DFT results

According to r2SCAN, Sr3O(O2)2 (Imm2) has a magnetization M of 0.0 μB/atom.
According to HSE06, majindeite (Mg2Mo3O8) has a calculated minimum direct band gap of 2.98 eV.